DFT results

Q: What does HSE give for chromium in an interstitial position in baddeleyite-type HfO2 (Δμi = 0 for all elements, relative to the elemental phases) (remark: a lower state may be missing; a hybrid suits this metal reservoir poorly; not checked against measurements)?
A: The defect formation energy at mid-gap is 1.16 eV, the most stable charge state with the Fermi level at midgap is 2 e, the charge-state +4 formation energy (EF at the VB maximum) is -7.07 eV, the charge-state +3 formation energy (EF at the VB maximum) is -6.52 eV, the charge-state +2 formation energy (EF at the VB maximum) is -4.52 eV and the charge-state +1 formation energy (EF at the VB maximum) is -0.66 eV.

Task: estimate the r²SCAN+rVV10 on rev-vdW-DF2 geometries result for an ordered monolayer of the phosphonic acid C10H6F17O3P (R-PO(OH)2 → RPO3H* + H*, R = 1H,1H,2H,2H-perfluorodecyl, H* on a surface anion) on bare α-Al2O3(0001) (2.04 molecules per nm², 2 per cell) (remark: not checked against measurements; protons moved, so the layer isn't quite the equation's product; includes a rearrangement of the surface).
Answer: reaction energy per molecule relative to the uncoated surface and gas-phase molecules (negative = favorable) -4.99 eV

Task: estimate the PBEsol on HSE06 geometries result for a silicon atom occupying a gallium lattice site paired with antisite zinc on the gallium sublattice in monoclinic ZnGaInO4 in #10 (Ga and Zn ordered in rows, charge +1, spin 1/2, about C1 symmetry, nucleus: In with 6 O at 2.16 to 2.23 Å, 4.63 Å from the atom with the most spin).
Answer: quadrupolar coupling constant CQ of ¹¹⁵In 179 MHz and ∫(ρ↑ − ρ↓) dV over the atom's Voronoi cell 0.000 electrons

Task: estimate the ωB97M-V/C-PCM//B3LYP-D4 result for the aqueous-phase reaction of HCl with Ge(GeH3)3–OH (germanium cluster model) that breaks the Ge–O bond (1 M pre-complexed etchant, +3 explicit H2O, direct reaction, no adduct formed) (remark: this method missed its lab check).
Answer: Gibbs free energy of association of the separated reactants into the reactant complex at 25 °C 14.1 kJ/mol, Gibbs free energy of the transition state (Ge–Cl formation, Ge–O cleavage, 2 H transfers) relative to the separated reactants at 25 °C 29.5 kJ/mol and ΔG of the product complex vs. separated reactants (25 °C) -18.1 kJ/mol

Task: estimate the r²SCAN result for the extrinsic-type stacking fault on the (0001) plane of hexagonal Cd in #194 (remark: rough).
Answer: normal displacement across the fault (positive for expansion) 0.15 angstrom

Task: estimate the LC-ωPBE-D3(BJ)/SMD//B3LYP-D4 result for the HF-promoted aqueous-phase hydrolysis of the Si-O linkage in the Si(OH)3-OSiH3 cluster representing SiO2 (3 additional explicit water molecules, 1 M etchant, associative pathway, not the lowest path found) (remark: this method missed its lab check).
Answer: overall free-energy barrier ΔG‡ (25 °C, largest climb from the reactants or any earlier minimum) 87.8 kJ/mol

Q: What does r²SCAN on r²SCAN+rVV10 geometries give for a surface Si atom (bonded to H and 3 O; 1.4 Å below the adsorbate-free surface's top heavy atom) beside reacted SiH2I2 (split into HI2Si (on O) and H (on Si)) on dried a-SiO2 slab with a free OH coverage of 1.4 nm⁻² and strained Si exposed at the surface (0.69 nm⁻² coverage) (remark: one small patch, and a learned potential made the glass; the surface is metastable, as it has a lower form; other products may be lower)?
A: The Si Bader charge (ground state) is 3.10 e and the Bader atomic charge q(Si) in the core-hole final state, hole charge counted is 3.06 e.

Task: estimate the LAK result for cubic Al2RhLi in #225 (remark: not checked against measurements).
Answer: ballistic conductance per unit area across the (001) plane 0.898 ×10¹⁵ S/m², ballistic conductance per unit area across the (110) plane 0.885 ×10¹⁵ S/m², ballistic conductance per unit area across the (111) plane 0.899 ×10¹⁵ S/m² and average Sharvin conductance per unit area over all plane orientations 0.896 ×10¹⁵ S/m²

Q: What does r²SCAN on HSE06 geometries give for an oxygen atom occupying a nitrogen lattice site paired with a nitrogen vacancy defect in AlN (charge +1, spin 1/2, about Cs symmetry, nucleus: Al with 3 N at 1.88 to 1.92 Å, 2.92 Å from the atom with the most spin) (remark: the isotropic part lacks core polarization)?
A: The a_iso(²⁷Al) is 31.6 MHz and the axial hyperfine coupling constant b of ²⁷Al with A∥ = a + 2b is 8.98 MHz.

Q: What does GGA-PBEsol give for halite-type GaN with ytterbium replacing 8.33% of the host cations (no applied stress, one SQS realization with cell contents Ga44Yb4N48) (remark: the same calculation in r2SCAN+rVV10 missed its lab check)?
A: The ΔE relative to wurtzite is 711.5 meV per formula unit.

Q: What does HSE give for the polar Pca2₁ phase of HfO2 with 6.25 cat.% Pr and compensating vacancies on 1.56% of O sites (0 GPa, Hf30Pr2O63 quasirandom supercell, single configuration, single domain, 1-axis on the long axis, 3-axis on the polarization vector as defined from cubic fluorite) (remark: not checked against measurements)?
A: The stiffness coefficient C44 is 92 GPa, the stiffness coefficient C55 is 76 GPa and the stiffness coefficient C66 is 115 GPa.

Q: What does ωB97M-V//ωB97X-D3(BJ) give for gaseous WF2(NH2) (name: amidodifluorotungsten) (remark: a ground state's spin is unsure)?
A: The energy of the optimised cation relative to the vertically ionised molecule is -0.08 eV and the E(anion, optimized) − E(anion, neutral geometry) is -0.31 eV.